Crystal; Space group; Case; measured; Functional; Remark; Result
non-crystalline HfO2 with an areal fluorine density of 6.7 atoms nm⁻²; -; reaction F* + BuSH → SBu* + HF (BuSH = butanethiol), 1.19 nm² supercell, gas pressure 10 Pa; -; transition-state theory on HSE06-D3(BJ)//r²SCAN+rVV10; "not checked against measurements; one patch of a glass that a learned potential made; other bonds change too; the slab has a lower form"; "Arrhenius activation energy for desorption of the gaseous product at 250 °C 1.01 eV; log10 of the first-order rate constant for desorption of the gaseous product in s⁻¹ at 250 °C 6.4"
amorphous multicomponent oxide with In, Ga and Zn cations in a mole ratio of 1:1:4; -; "Zn atom (bonded to 5 O; 3.73 Å from the defect) at an O vacancy holding one H (charge +1; as H on metal; the missing O was bonded to 4 Zn; nearest metals Zn at 1.9 Å, Zn at 2.1 Å, Zn at 2.4 Å, Zn at 2.8 Å and Zn at 2.9 Å)"; -; HSE06 on r²SCAN geometries; "such values missed their lab check; a learned potential made the glass"; ⁶⁷Zn quadrupole coupling C_Q (eQV_zz/h) -14.5 MHz
4H-SiC; P63mc; F on C's site next to interstitial N, 4H polytype, charge +1, spin 1/2, on the hexagonal site of C, about Cs symmetry, nucleus: Si with 1 N at 1.78 Å and 3 C at 1.86 to 1.87 Å, 1.78 Å from the atom with the most spin; -; PBEsol on HSE06 geometries; a lower, rearranged state exists; spin-up minus spin-down electron count in the atom's Voronoi cell 0.008 electrons
amorphous multicomponent oxide with In, Ga and Zn cations in a mole ratio of 3:1:2; -; "O atom (neighbours Zn at 1.88 Å (which has 4 O), Zn at 2.14 Å (4 O), In at 2.16 Å (6 O), In at 2.23 Å (5 O); 2.4 Å from the defect) at interstitial H (charge -1; as H on metal; nearest metals Zn at 1.8 Å, In at 1.9 Å, In at 2.8 Å, Zn at 3.1 Å and Ga at 3.3 Å)"; -; r²SCAN ΔSCF; "not checked against measurements; a learned potential made the glass; usually not the lowest form at this charge; without the cell's charged background, about 0.2 eV higher per unit of positive charge"; O 1s core-level shift (CLS) from the mean O binding energy in the pristine film -0.24 eV
N2/AlN(10-10) adsorption system with a bare substrate; -; non-dissociative adsorption, θ = 1.08 nm⁻²; -; HSE06-D3//r²SCAN+rVV10; not checked against measurements; E_slab+ads − E_slab − E_ads,free -0.46 eV
monoclinic Ta2O5; C2/m, no. 12; -; Ta2O5 (phase not stated): formation enthalpy -2090 kJ/mol, or -3.09 eV/atom (298 K); RPBE//rev-vdW-DF2; "not checked against measurements; has imaginary modes"; heat of formation -2.68 eV atom⁻¹
cubic ZrN; Fm-3m, no. 225; migration of the Al interstitial; -; RPBE on r²SCAN geometries; not checked against measurements; "3D migration barrier 1.96 eV; highest saddle-point energy along the Al diffusion path relative to bulk Al 9.89 eV"
HfO2 on InGa3Zn2O8 (both amorphous); -; "O atom (bonded to 1 Ga at 1.90 Å and 2 Hf at 2.01 to 2.05 Å; 0.7 Å into the amorphous HfO2 from the interface) in a stack"; -; hybrid DFT (HSE06); one small model of the interface; ground-state intrinsic atomic orbital charge q_IAO of O -0.75 e
neutral Ni atom interacting with a neutral Ge atom in vacuum; -; lowest-lying state found, measured from the free-atom dissociation limit; -; scalar-relativistic MP2; "not checked against measurements; far from CCSD(T), as second order isn't enough"; "interatomic potential energy U(r) at r = 1.3 Å 17.07 eV; interatomic potential energy U(r) at r = 1.4 Å 7.945 eV; interatomic potential energy U(r) at r = 1.5 Å 2.113 eV; interatomic potential energy U(r) at r = 1.6 Å -1.613 eV; interatomic potential energy U(r) at r = 1.8 Å -5.350 eV"
ZrO2 in space group Pca2₁ (No. 29); -; in-plane cell vectors of the polar phase's (001) plane scaled by +1% biaxial strain, own orientation of lowest energy; -; RPA@r²SCAN on r²SCAN+rVV10 geometries; not checked against measurements; relative energy (polar Pca2_1 film = 0) -6.3 meV per formula unit
decomposition of surface-bound CH2C(O)CHC(CH2)O to surface-bound CH2C(O)CHC(CH)O and hydrogen adatom on Co(0001); -; -; -; RPBE//rev-vdW-DF2; -; reaction barrier measured from the adsorbed reactant 0.91 eV
F⁻ + La channel in DEA to gaseous LaF; -; -; -; ωB97M-V//ωB97X-D3(BJ); "not checked against measurements; includes a large, rough spin-orbit shift; spin-contaminated; an atom's spin-orbit lowering may be too small"; minimum energy thermochemically required for the reaction at 0 K 3.33 eV
solid Ru(C5H4Me)(CO)2I; -; molecular crystal, space group P-1, 2 formula units per primitive cell; -; r²SCAN+rVV10//rev-vdW-DF2; "the same calculation in rev-vdW-DF2 missed its lab check on differences between like compounds; melting and decomposition are ignored"; "log10 VP (Pa, 25 °C) -2.6; log10 VP (Pa, 50 °C) -1.2; log10 VP (Pa, 100 °C) 1.1; log10 VP (Pa, 150 °C) 2.8; sublimation point at 1 Torr 402 K"
polar orthorhombic HfO2 (space group 29) with a cation-site Ce fraction of 3.12%; -; zero stress, single Hf31CeO64 SQS, single domain, axis 1 ∥ long axis, axis 3 ∥ P (fluorite reference); -; DFT (PBEsol); not checked against measurements; "33 component of the piezoelectric strain tensor d -2.2 pm/V; 31 component of the piezoelectric strain tensor d -2.5 pm/V; 32 component of the piezoelectric strain tensor d -1.9 pm/V; 15 component of the piezoelectric strain tensor d -2.3 pm/V; 24 component of the piezoelectric strain tensor d 7.6 pm/V; thin-film piezoelectric coefficient d33,f along c, substrate-clamped -3.61 pm/V"
uncovered (0001) face of ruthenium; -; "C atom (in C9H9O3Ru; bonded to 2 H, C and Ru) of the adsorbed product of the step Ru(dmbd)(CO)3 → C9H9O3Ru* + H* (Ru(dmbd)(CO)3 dissociates at a C-H bond of one of the diene's methyls; dmbd = 2,3-dimethylbutadiene), surface coverage 0.99 nm⁻²"; -; r²SCAN on r²SCAN+rVV10 geometries; the product may have lower forms; "net Bader charge of the carbon atom in the ground state -0.21 e; final-state partial charge on C from Bader analysis, including the charge of the core hole -1.15 e; Bader electron gain ΔN of the adsorbate in response to core ionization (overestimates the transferred charge) 0.67"
clean RuAl(110) surface; -; "C atom (in C4H4S; bonded to H, C and S, and to Al and Ru of the surface) of reacted thiophene (rearranged), surface coverage 1.00 nm⁻²"; -; r²SCAN ΔSCF on r²SCAN+rVV10 geometries; "not checked against measurements; other products may be lower"; "core-level C 1s binding-energy shift (relative to C bonded to H, C and S in gaseous thiophene, after adding the adsorbate-free surface's work function) -1.54 eV; initial-state part of the C 1s shift (relative to C bonded to H, C and S in gaseous thiophene, after adding the adsorbate-free surface's work function) 1.68 eV; final-state (screening) part of the C 1s shift (relative to C bonded to H, C and S in gaseous thiophene, after adding the adsorbate-free surface's work function) -3.22 eV"
alpha-Al2O3; -; point defect C_Al, charge +1, atom: Al with 6 O at 1.79 to 2.26 Å, 3.1 Å from the defect; -; DFT (r2SCAN); -; "net Bader charge on Al in the ground state 2.50 e; shift in the QTAIM atomic charge of Al from its value in the defect-free crystal -0.01 e"
decomposition of surface-bound CH3C(O)N to surface-bound CH3CN and oxygen adatom on Cu(111); -; -; -; harmonic transition-state theory on rev-vdW-DF2; this method missed its lab check on barriers; "log₁₀ of the forward rate constant k_f (s⁻¹) at 200 °C 1.5; log₁₀ of the forward rate constant k_f (s⁻¹) at 300 °C 3.5; log₁₀ of the forward rate constant k_f (s⁻¹) at 400 °C 4.9; log10 of the reverse rate coefficient in s⁻¹ per surface site at 300 °C, for unit coverages of the reacting species 9.6"
amorphous InGaZnO4 with a low mass density of 4.75 g cm⁻³; -; "In atom (neighbours O at 2.10, 2.12, 2.15, 2.16, 2.23 and 2.56 Å; nearest metal Ga at 3.09 Å; 2.56 Å from the defect) at interstitial H (charge +1; as a hydroxyl; nearest metals Zn at 2.5 Å, In at 2.6 Å, Zn at 2.6 Å, In at 2.8 Å and In at 3.0 Å)"; -; DFT (r2SCAN); "not checked against measurements; a learned potential made the glass; without the cell's charged background, about 0.2 eV higher per unit of positive charge; with the core hole its sign may differ"; "initial-state indium 1s core-electron binding energy minus its mean value in the film without defects 0.34 eV; initial-state chemical shift of the In 1s XPS binding energy from the same atom's defect-free value 0.58 eV"
the reaction Mo(NH2)(PF3)3* → Mo(NH)(PF3)3* + H* on Mo/N-terminated β-Mo2N(001); -; -; -; rev-vdW-DF2; -; "N-H bond length in the transition state (breaking bond) 1.32 Å; absolute value of the transition-state imaginary frequency, frozen slab 1079 cm^-1; net adsorbate charge at the transition state from Bader analysis -1.09 e; zero-point energy correction to the forward activation energy -0.19 eV"
gaseous Ga(C11H13N2O)(Me)2 (C11H13N2O has SMILES CC([O-])=CC(C)=NCc1ccccn1); -; from the crystal with space group Pnma, 4 formula units per primitive cell, hypothetical packing copied from the Al analogue; -; rev-vdW-DF2; -; "μ 5.92 D; average length of the Ga–O bonds 2.061 Å; average length of the Ga–N bonds 2.221 Å; average length of the Ga–C bonds 1.978 Å"
HfZrO4; Pc; C on O's site next to a vacancy of O, polar orthorhombic phase, Hf and Zr in alternate (001) planes, charge -1, spin 1/2, on the O site with 1 Hf and 2 Zr at a mean 2.11 Å and the O site with 2 Hf and 2 Zr at a mean 2.19 Å, about C1 symmetry, nucleus: Hf with 5 O at 2.08 to 2.21 Å and 1 C at 2.12 Å, 3.93 Å from the atom with the most spin; -; DD-PBE0 on HSE06 geometries; "this charge is never the stable one; the isotropic part lacks core polarization"; "A_iso(¹⁷⁷Hf) 25.2 MHz; b(¹⁷⁷Hf) in A∥ = a + 2b 5.67 MHz"
Ni(C4H13N3)(H2O)3²⁺ (aq); -; "octahedral, triplet, ligand bound by 3 amine N; ligand, in any protonation state: diethylenetriamine"; -; ωB97M-V/SMD//B3LYP-D4 with no outer waters; -; "lowest Wiberg bond order from Ni to the ligand's amine N 0.22; highest Wiberg bond order from Ni to the ligand's amine N 0.23; min. Ni–O(aqua) Wiberg bond order (WBO) 0.13; highest Wiberg bond index (WBI) between Ni and a coordinated water molecule 0.14"
uncovered (110) face of tungsten; -; "surface W atom (bonded to 10 W, and to Cl of the adsorbate; level with the adsorbate-free surface's top heavy atom; one of 7 alike) beside the adsorbed product of the step MoOCl4 → MoOCl3* + Cl*, surface coverage 0.88 nm⁻²"; -; r²SCAN ΔSCF on r²SCAN+rVV10 geometries; "its lab check passed, but had no case like this; not fully relaxed in its magnetic state; the product may have lower forms"; "W 4f7/2 core-level binding energy relative to E_F (calibrated against one experimental peak) 31.22 eV; W 4f7/2 relative binding energy (substrate line set to zero) -0.17 eV; initial-state contribution to the W 4f7/2 core-level shift relative to the substrate peak 0.04 eV; final-state (screening) contribution to the W 4f7/2 binding energy shift from the substrate line -0.21 eV"